First-principles data

Cd4S3Se (Pmm2, No. 25)
functional: Stillinger-Weber (force field)
remark: without LO-TO splitting
maximum zone-center phonon frequency (no LO-TO splitting): 375 1/cm

Ca3AgMg2 (P4/mmm)
functional: HSE
remark: without LO-TO splitting
maximum zone-center phonon frequency (no LO-TO splitting): 202 1/cm

Al3As2Sb (P31m, No. 157)
functional: r²SCAN
remark: without LO-TO splitting
maximum zone-center phonon frequency (no LO-TO splitting): 362 1/cm

GaAl3As2PSb (Pm, No. 6), ε_biax = +1% in the (001) plane, all other strains zero
functional: GFN1-xTB (tight binding)
remark: without LO-TO splitting
maximum zone-center phonon frequency (no LO-TO splitting): 393 1/cm

V6Zn2C (I4/mmm)
functional: PET-OMat-S (machine-learned potential)
remark: without LO-TO splitting
maximum zone-center phonon frequency (no LO-TO splitting): 714 1/cm

BaSiF6 (R-3m)
functional: GGA-PBEsol
remark: without LO-TO splitting
maximum zone-center phonon frequency (no LO-TO splitting): 709 1/cm

Au3SbSeTe3 (R3m)
functional: GGA-PBEsol
remark: without LO-TO splitting
maximum zone-center phonon frequency (no LO-TO splitting): 145 1/cm

Au5Ag (Cmmm, No. 65), -0.5% uniaxial strain parallel to [010]
functional: GGA-PBEsol
remark: without LO-TO splitting
maximum zone-center phonon frequency (no LO-TO splitting): 158 1/cm

SrNiAuGa (R3m, No. 160)
functional: HSE
remark: without LO-TO splitting
maximum zone-center phonon frequency (no LO-TO splitting): 202 1/cm

TaFeNiAl (F-43m)
functional: r²SCAN
remark: without LO-TO splitting
maximum zone-center phonon frequency (no LO-TO splitting): 320 1/cm

Cu2CdSiSSe3 (Cm, No. 8)
functional: HSE
remark: without LO-TO splitting
maximum zone-center phonon frequency (no LO-TO splitting): 478 1/cm

NaLaS2 (R-3m, No. 166)
functional: GGA-PBEsol
remark: without LO-TO splitting
maximum zone-center phonon frequency (no LO-TO splitting): 241 1/cm

SrCuPF (P4/nmm, No. 129), at the lattice parameters of SrCuAsF
functional: GGA-PBEsol
remark: without LO-TO splitting
maximum zone-center phonon frequency (no LO-TO splitting): 287 1/cm

SbS2 (C2/m, No. 12)
functional: r2SCAN+D3(BJ)
remark: without LO-TO splitting
maximum zone-center phonon frequency (no LO-TO splitting): 483 1/cm

Mg2Mn5Se2Te5 (R3m, No. 160)
functional: SevenNet-0 (machine-learned potential)
remark: not the ground state; without LO-TO splitting
maximum zone-center phonon frequency (no LO-TO splitting): 272 1/cm

Sr2LaFeO6 (Fm-3m, No. 225)
functional: MACE-MPA-0 (machine-learned potential)
remark: not the ground state; without LO-TO splitting
maximum zone-center phonon frequency (no LO-TO splitting): 606 1/cm

PtAl5 (P-3m1, No. 164), at the lattice parameters of NiAl5
functional: r²SCAN
remark: without LO-TO splitting
maximum zone-center phonon frequency (no LO-TO splitting): 390 1/cm

Ti4MoWC4 (Pm, No. 6), ε_biax = +1.5% in the (001) plane, all other strains zero
functional: GGA-PBEsol
remark: without LO-TO splitting
maximum zone-center phonon frequency (no LO-TO splitting): 684 1/cm

Pb2CdI6 (P-31m)
functional: DFT-LDA
remark: without LO-TO splitting
maximum zone-center phonon frequency (no LO-TO splitting): 132 1/cm

HfNbRuZn (I4/mmm, No. 139), shear strain of +3.38% between the [001] and [110] directions
functional: r²SCAN
remark: without LO-TO splitting
maximum zone-center phonon frequency (no LO-TO splitting): 219 1/cm

ScAlN2 (I41/amd), at 12 GPa
functional: r²SCAN
remark: without LO-TO splitting
maximum zone-center phonon frequency (no LO-TO splitting): 689 1/cm

ZnSn2C3N6 (C2/m, No. 12), P = 16 GPa
functional: GGA-PBEsol
remark: without LO-TO splitting
maximum zone-center phonon frequency (no LO-TO splitting): 2045 1/cm

IrPdGeSi (Pmn2_1, No. 31)
functional: PET-OMat-S (machine-learned potential)
remark: without LO-TO splitting
maximum zone-center phonon frequency (no LO-TO splitting): 378 1/cm

KAg2PS4 (I-42m, No. 121)
functional: GGA-PBEsol
remark: without LO-TO splitting
maximum zone-center phonon frequency (no LO-TO splitting): 517 1/cm

Pb3HgSTe3 (Amm2, No. 38)
functional: GGA-PBEsol
remark: without LO-TO splitting
maximum zone-center phonon frequency (no LO-TO splitting): 203 1/cm

Fe2Ga3 (P-3m1)
functional: GGA-PBEsol
remark: without LO-TO splitting
maximum zone-center phonon frequency (no LO-TO splitting): 301 1/cm

Cd2Hg2ZnS5 (Cm, No. 8)
functional: GGA-PBEsol
remark: without LO-TO splitting
maximum zone-center phonon frequency (no LO-TO splitting): 307 1/cm

dhcp Pd, +0.8% uniaxial strain parallel to [11-20]
functional: MEAM (force field)
remark: without LO-TO splitting
maximum zone-center phonon frequency (no LO-TO splitting): 195 1/cm

B2AsN (P-4m2), +1% biaxial strain in the (001) plane
functional: GFN1-xTB (tight binding)
remark: without LO-TO splitting
maximum zone-center phonon frequency (no LO-TO splitting): 848 1/cm

Ta2BeNb3 (R-3m)
functional: PET-OMat-S (machine-learned potential)
remark: without LO-TO splitting
maximum zone-center phonon frequency (no LO-TO splitting): 594 1/cm

RuCu4Al5 (P4/mmm)
functional: GGA-PBEsol
remark: without LO-TO splitting
maximum zone-center phonon frequency (no LO-TO splitting): 409 1/cm

CsYSnCl6 (P312), -0.75% biaxial strain in the (0001) plane
functional: r²SCAN
remark: without LO-TO splitting
maximum zone-center phonon frequency (no LO-TO splitting): 254 1/cm